DFT-PBE run on PbSiC2 (P3m1) finished: shear modulus (Hill average) = 92.68 GPa, Young's modulus (Hill average) = 225.9 GPa, elastic constant C11 = 267.7 GPa, elastic constant C12 = 71.69 GPa, elastic constant C13 = 46.69 GPa, elastic constant C33 = 343.1 GPa
DFT-PBE run on LaYGeO5 (Pc) finished: shear modulus (Hill average) = 34.94 GPa, Young's modulus (Hill average) = 92.37 GPa, Poisson's ratio (Hill average) = 0.322
MACE-MPA-0 (machine-learned potential) run on WGeSi (P4/mmm) finished: shear modulus (Hill average) = 150.1 GPa, Young's modulus (Hill average) = 365.2 GPa, elastic constant C11 = 392.1 GPa, elastic constant C12 = 154.1 GPa, elastic constant C13 = 103.3 GPa, elastic constant C33 = 427.6 GPa
PET-OMAD-S (machine-learned potential) run on Sn2Mg2As3 (R3m) finished: shear modulus (Hill average) = 18.03 GPa, Young's modulus (Hill average) = 47.74 GPa, elastic constant C11 = 74.73 GPa, elastic constant C12 = 33.81 GPa, elastic constant C13 = 30.79 GPa, elastic constant C33 = 67.95 GPa
rVV10 run on CdAsSe3 (R-3) finished: shear modulus (Hill average) = 14.20 GPa, Young's modulus (Hill average) = 36.92 GPa, elastic constant C11 = 72.41 GPa, elastic constant C12 = 29.90 GPa, elastic constant C13 = 15.76 GPa, elastic constant C33 = 34.42 GPa
PET-OMat-S (machine-learned potential) run on ordered Sn3Ge1.5Si0.5Pb (C2) finished: shear modulus (Hill average) = 21.53 GPa, Young's modulus (Hill average) = 54.45 GPa, highest zone-centre vibration of the computed cell = 302.2 cm⁻¹, energy of mixing from Sn2GeSi and Sn2GePb in the P-4m2 structure = 8.471 meV/atom
GFN1-xTB (tight binding) run on Al4GaInP4As2 (C2) finished: shear modulus (Hill average) = 29.23 GPa, Young's modulus (Hill average) = 76.76 GPa, highest zone-centre vibration of the computed cell = 398.3 cm⁻¹, energy of mixing from GaAl2P2As and InAl2P2As in the Imm2 structure = -22.85 meV/atom, Poisson's ratio (Hill average) = 0.313, Vickers hardness (empirical estimate) = 4.414 GPa
DFT-r2SCAN run on ordered Si0.5Ge2.5N4 (I-4) finished: shear modulus (Hill average) = 119.3 GPa, Young's modulus (Hill average) = 303.0 GPa, highest zone-centre vibration of the computed cell = 886.6 cm⁻¹, energy of mixing from Ge3N4 and Si3N4 in the I-43d structure = 3.430 meV/atom, Poisson's ratio (Hill average) = 0.270, Vickers hardness (empirical estimate) = 18.02 GPa
GFN1-xTB (tight binding) run on ordered InAs0.5P0.5 (P-4m2) finished: shear modulus (Hill average) = 18.42 GPa, Young's modulus (Hill average) = 50.16 GPa, energy of mixing from InAs and InP in the F-43m structure = -25.58 meV/atom, Poisson's ratio (Hill average) = 0.361, longitudinal speed of sound in a polycrystal = 4.076 km/s, transverse speed of sound in a polycrystal = 1.899 km/s
DFT-PBE run on ordered SrHf0.5Zr0.5O3 (P4/mmm) finished: shear modulus (Hill average) = 94.58 GPa, Young's modulus (Hill average) = 236.6 GPa, elastic constant C11 = 278.1 GPa, elastic constant C12 = 122.3 GPa, elastic constant C13 = 73.92 GPa, elastic constant C33 = 326.8 GPa
PET-OMAD-S (machine-learned potential) run on ordered K0.5Na1.5Ag4S3 (Cm) finished: shear modulus (Hill average) = 13.98 GPa, Young's modulus (Hill average) = 37.55 GPa, highest zone-centre vibration of the computed cell = 278.3 cm⁻¹, energy of mixing from K2Ag4S3 and Na2Ag4S3 in the C2/m structure = 2.627 meV/atom, Poisson's ratio (Hill average) = 0.343, longitudinal speed of sound in a polycrystal = 3.322 km/s
PET-OMat-S (machine-learned potential) run on Ge7C (P-43m) finished: shear modulus (Hill average) = 43.38 GPa, Young's modulus (Hill average) = 107.9 GPa, highest zone-centre vibration of the computed cell = 494.7 cm⁻¹, energy of mixing from C and Ge in the Fd-3m structure = 292.9 meV/atom, Poisson's ratio (Hill average) = 0.244, Vickers hardness (empirical estimate) = 6.550 GPa
PET-OMat-S (machine-learned potential) run on Pb10S8TeSe (P-1) finished: shear modulus (Hill average) = 24.75 GPa, Young's modulus (Hill average) = 63.25 GPa, highest zone-centre vibration of the computed cell = 207.2 cm⁻¹, energy of mixing from Pb5S4Se and Pb5S4Te in the C2/m structure = 1.604 meV/atom, Poisson's ratio (Hill average) = 0.278, longitudinal speed of sound in a polycrystal = 3.280 km/s
PET-OMat-S (machine-learned potential) run on CoNiAs2 (Pmma) finished: shear modulus (Hill average) = 56.01 GPa, Young's modulus (Hill average) = 148.5 GPa, Poisson's ratio (Hill average) = 0.326, longitudinal speed of sound in a polycrystal = 5.242 km/s, transverse speed of sound in a polycrystal = 2.663 km/s, elastic Debye temperature = 368.1 K
DFT-r2SCAN run on zinc-blende InP (F-43m) finished: shear modulus (Hill average) = 34.37 GPa, Young's modulus (Hill average) = 88.32 GPa, elastic constant C11 = 98.18 GPa, elastic constant C12 = 53.55 GPa, elastic constant C44 = 45.91 GPa, longitudinal speed of sound in a polycrystal = 4.931 km/s [experimental value: shear modulus = 36.5 GPa (zincblende, isotropic polycrystal average), Young's modulus = 92 GPa (zincblende, single crystal, 300 K, any direction within (111) plane, derived from measured elastic constants, ultrasound velocity), C11 = 102.2 GPa (zinc-blende, single crystal, 298 K, average of three measurements, ultrasound velocity), C12 = 56 GPa, C44 = 46 GPa (cubic ZnS structure), longitudinal speed of sound = 5.13 km/s]
PET-OMat-S (machine-learned potential) run on VTi2Zr2N5 (Imm2) finished: shear modulus (Hill average) = 113.5 GPa, Young's modulus (Hill average) = 294.3 GPa, Poisson's ratio (Hill average) = 0.297, longitudinal speed of sound in a polycrystal = 7.919 km/s, transverse speed of sound in a polycrystal = 4.259 km/s, elastic Debye temperature = 644.6 K